an optimally tuned hybrid (PBE-based) run on Ga2Sr3As4 (C2/c, #15) finished: tuned short-range exact-exchange mixing parameter = 24.6 %, Wannier spread Ω of the orbital used for tuning = 3.48 Å²
an optimally tuned hybrid (PBE-based) run on AlZnAsSe (R3m, #160) finished: tuned short-range exact-exchange mixing parameter = 32.2 %, Wannier spread Ω of the orbital used for tuning = 3.33 Å²